hydrogen-terminated germanium (110) with one Ge-H bond per top-layer atom, etch step (*Ge)(*GeH)GeF2 + HCl(g) → (*GeH)GeClF2 + *GeH (HCl breaking the Ge-Ge back bond; once the site has reacted with 1 HF), 1.36 nm² cell / transition-state theory on rev-vdW-DF2//r²SCAN+rVV10 (remark: r2SCAN+rVV10 missed its lab check on barriers) / log10 of the forward rate per vacant site (s⁻¹) from the gas at a reactant partial pressure of 1 Torr and 25 °C: -19.4 / log10 of the forward rate per vacant site (s⁻¹) from the gas at a reactant partial pressure of 1 Torr and 250 °C: -9.8 / log10 of the forward rate per vacant site (s⁻¹) from the gas at a reactant partial pressure of 1 Torr and 600 °C: -4.6 / log base 10 of the per-second reaction rate constant of the adsorbed species at 25 °C: -13.7 / log base 10 of the per-second reaction rate constant of the adsorbed species at 250 °C: -2.6
β-Si3N4(0001) surface with 6.0 NH2/nm² and 6.0 NH/nm², reaction N-SiH2(SiH3)* + NH3 → N-SiH2(NH2)* + SiH4 (co-reactant's ligand exchange; following N-H* + Si3H8 → N-SiH2(SiH3)* + SiH4; the grafted Si is bonded to one NH of the surface), 1.50 nm² cell / transition-state theory on RPBE//r²SCAN+rVV10 (remark: r2SCAN+rVV10 missed its lab check on barriers) / log10 of the gas-surface reaction rate per available site (s⁻¹) at a reactant partial pressure of 1 Torr and 100 °C: -18.4 / log10 of the gas-surface reaction rate per available site (s⁻¹) at a reactant partial pressure of 1 Torr and 200 °C: -14.4 / log10 of the gas-surface reaction rate per available site (s⁻¹) at a reactant partial pressure of 1 Torr and 300 °C: -11.7 / log10 of the gas-surface reaction rate per available site (s⁻¹) at a reactant partial pressure of 1 Torr and 400 °C: -9.8
SiO2(101) in the α-cristobalite structure, with 2.4 trimethylsilyl ether (OSiMe3) groups and 2.4 OH per nm², reaction O-H* + AlMe3 → O-AlMe2* + CH4 (first ligand exchange), 1.63 nm² cell / transition-state theory on RPBE//r²SCAN+rVV10 (remark: r2SCAN+rVV10 missed its lab check on barriers) / log10 of the gas-surface reaction rate per available site (s⁻¹) at a reactant partial pressure of 1 Torr and 100 °C: -20.3 / log10 of the gas-surface reaction rate per available site (s⁻¹) at a reactant partial pressure of 1 Torr and 200 °C: -16.3 / log10 of the gas-surface reaction rate per available site (s⁻¹) at a reactant partial pressure of 1 Torr and 300 °C: -13.7 / log10 of the gas-surface reaction rate per available site (s⁻¹) at a reactant partial pressure of 1 Torr and 400 °C: -11.8
hydrogen-passivated Si(100)-2×1 surface with one hydrogen atom on each dimer atom, etch step H2O2(g) → H2O (near the surface, with no covalent bond to it) + O (on the site's neighbour Si and a further Si), with the surface's Si-Si parted (the first reaction of H2O2 near the Si-Si back bond of (*Si)2(*SiH)SiH; biaxially strained by +2%), 1.23 nm² cell / transition-state theory on r²SCAN+rVV10 (remark: this method missed its lab check on barriers; another bond may react more easily) / log10 of the forward rate per vacant site (s⁻¹) from the gas at a reactant partial pressure of 1 Torr and 25 °C: -3.9 / log10 of the forward rate per vacant site (s⁻¹) from the gas at a reactant partial pressure of 1 Torr and 250 °C: -1.3 / log10 of the forward rate per vacant site (s⁻¹) from the gas at a reactant partial pressure of 1 Torr and 600 °C: 0.4 / log base 10 of the per-second reaction rate constant of the adsorbed species at 25 °C: 1.1 / log base 10 of the per-second reaction rate constant of the adsorbed species at 250 °C: 5.6 / log base 10 of the per-second reaction rate constant of the adsorbed species at 600 °C: 8.0
Si0.5Ge0.5(100)-(2×1), with one H on each dimer atom, etch step (*Ge)2(*SiH)Ge• + CCl4(g) → (*Ge)2(*SiH)GeCl + CCl3(g) (the dangling bond taking Cl from CCl4), 1.22 nm² cell / transition-state theory on rev-vdW-DF2//r²SCAN+rVV10 (remark: r2SCAN+rVV10 missed its lab check on barriers; one random arrangement of the alloy; semilocal DFT tends to lower or remove radicals' barriers) / log10 of the forward rate per vacant site (s⁻¹) from the gas at a reactant partial pressure of 1 Torr and 600 °C: 4.2
AlN(10-10) terminated by Al–NH2 and N–H groups (one per surface Al and N, respectively), reaction N-AlH2(NEtMe2)* + NH3 → N-AlH(NH2)(NEtMe2)* + H2 (co-reactant's ligand exchange; following N-H* + AlH3(NEtMe2) → N-AlH2(NEtMe2)* + H2; the grafted Al is bonded to one N and two NH2 of the surface), 0.93 nm² cell / transition-state theory on rev-vdW-DF2//r²SCAN+rVV10 (remark: r2SCAN+rVV10 missed its lab check on barriers; a ligand had already left the adsorbed group, unlike in the equation; the reference surface relaxed to a lower form; the starting fragment isn't quite the equation's) / log10 of the gas-surface reaction rate per available site (s⁻¹) at a reactant partial pressure of 1 Torr and 100 °C: -2.5 / log10 of the gas-surface reaction rate per available site (s⁻¹) at a reactant partial pressure of 1 Torr and 200 °C: -1.7 / log10 of the gas-surface reaction rate per available site (s⁻¹) at a reactant partial pressure of 1 Torr and 300 °C: -1.1 / log10 of the gas-surface reaction rate per available site (s⁻¹) at a reactant partial pressure of 1 Torr and 400 °C: -0.7 / base-10 log of the elementary-step rate constant, in s⁻¹, from the adsorbed initial state at 100 °C: 4.7 / base-10 log of the elementary-step rate constant, in s⁻¹, from the adsorbed initial state at 200 °C: 6.2
clean GaAs(110), strained by −1.5% in its plane, reaction PH3(g) → PH2* + H* (dissociative adsorption; PH2 goes to the Ga atom and H to the As atom) at two bonded surface atoms (bare Ga and bare As), 1.31 nm² cell / transition-state theory on r²SCAN+rVV10 (remark: this method missed its lab check on barriers) / log10 of the rate in s⁻¹ per unoccupied site for gas-phase reactant at 1 Torr crossing the barrier at 400 °C: -2.2 / log10 of the rate in s⁻¹ per unoccupied site for gas-phase reactant at 1 Torr crossing the barrier at 550 °C: -1.3 / log10 of the rate in s⁻¹ per unoccupied site for gas-phase reactant at 1 Torr crossing the barrier at 700 °C: -0.6 / log10[k(400 °C)/s⁻¹], starting from the adsorbed state: 2.5 / log10[k(550 °C)/s⁻¹], starting from the adsorbed state: 4.3 / log10[k(700 °C)/s⁻¹], starting from the adsorbed state: 5.6